formula & symmetry & case & theory & result \\
\hline
rhombohedral GeTe & R3m & polar rhombohedral structure, in biaxial tension in (10-10), equal strains in the plane, free along its normal & r2SCAN & lowest vibrational frequency of a small supercell biaxially strained by 4% (rigid translations removed, imaginary shown as negative) 1.26 THz \\
trigonal Pd$_2$Al$_3$ & P$\bar{3}$m1 & D513, tensile strain along [10$\bar{1}$0], remaining stresses relaxed & r2SCAN & frequency of the softest non-translational phonon mode in a small supercell under 15% tensile strain (negative values denote imaginary modes) 1.44 THz \\